| Crystal | Space group | Functional | Result |
|---|---|---|---|
| monoclinic PuNpRb2Se4 | P2/m | r2SCAN+rVV10 | electron effective mass m_n* (density of states) 6.9 m_0; N_c at room temperature 4.6e+20 per cm³; splitting between the lowest CB and the next like-spin CB 0.10 eV; exchange splitting between the conduction band minima of the two spin channels 0.98 eV; m_h 0.93 m_0; m_dh* 1.2 m_0 |
| C5H4N2O5Sr | P21/c | r2SCAN+rVV10 | electron effective mass m_n* (density of states) 6.2 m_0; N_c at room temperature 3.9e+20 per cm³; CB1–CB2 separation 0.00 eV; m_h 9.3 m_0; m_dh* 6.4 m_0; effective density of states for holes at room temperature 4.1e+20 per cm³ |
| C10H8Cl2Fe | C2/c | r2SCAN+rVV10 | electron effective mass m_n* (density of states) 5.2 m_0; N_c at room temperature 3e+20 per cm³; CB1–CB2 separation 0.10 eV; m_dh* 31 m_0; effective density of states for holes at room temperature 4.3e+21 per cm³; energy separation between the two highest valence bands 0.00 eV |
| orthorhombic ZnGdKS3 | Cmcm | r2SCAN+rVV10 | electron effective mass m_n* (density of states) 1.3 m_0; N_c at room temperature 3.7e+19 per cm³; splitting between the lowest CB and the next like-spin CB 0.05 eV; m_h 1.1 m_0; m_dh* 2.0 m_0; effective density of states for holes at room temperature 6.9e+19 per cm³ |